First-principles data

K₄InBrCl₄ (Cm, No. 8), -2.4% biaxial strain in the (001) plane by DFT-PBEsol → theoretical energy band gap 3.01 eV